HSE06 hybrid DFT predicts that HfGeSi2O8 (Pm) has an electron effective mass of 0.63 m_e.
r2SCAN meta-GGA gives cubic calcium scandium bismuth oxide (Ca2ScBiO6) (Fm-3m) an electron effective mass of 0.51 m_e.
DFT (PBEsol) gives trigonal Mg3Zn3Se4Te2 (P3m1) (constrained to the Mg3Cd3Se4Te2 lattice) an electron effective mass of 0.10 m_e.
DFT-LDA gives monoclinic NO2 (P2_1/c) (remark: doubtful) an electron effective mass of 3.85 m_e.